Formula & Space group & Case & Method & Remark & Surface energy σ [J/m2] \\
\hline
Al$_2$Ru$_3$Ta & P4/mmm, tetragonal & (110)-oriented surface, 6.5 Å film & rVV10 & doubtful: it includes the strain energy of another functional's geometry & 2.6 \\
Ga4BAs3Sb2 & R3m & (11-20) surface, 4.0 Å film & r2SCAN+SOC & - & 0.5 \\